DFT results

- exchange reaction NbHF₄(g) + BH₃(g) → NbH₂F₃(g) + BH₂F(g): PW6B95-D3(BJ)//ωB97X-D3(BJ) (remark: not checked against measurements) ΔrH(298 K) 19.0 kJ mol⁻¹
- gas-phase reaction CF2C(OH)CHC(CF3)OH → CF2C(O)CHC(CF3)OH + H: rev-vdW-DF2//PBE0-D3(BJ) (remark: not checked against measurements) ΔrH(298 K) 279.6 kJ mol⁻¹
- gas-phase reaction between Nb(N(CH₃)₂)5 and BH₃ that forms NbH(N(CH₃)₂)4 and BH₂N(CH₃)₂: PBE0-D3(BJ)//ωB97X-D3(BJ) (remark: not checked against measurements) ΔrH(298 K) -115.7 kJ mol⁻¹
- gas-phase protolysis Ru(dmpd)2 + HI → Ru(dmpd)I + Hdmpd, Hdmpd: 2,4-dimethyl-1,3-pentadiene, dmpd: 2,4-dimethylpentadienyl: r2SCAN-D4//ωB97X-D3(BJ) (remark: the same calculation in ωB97M-V missed its lab check on transition metals' reaction enthalpies) ΔrH(298 K) 51.5 kJ mol⁻¹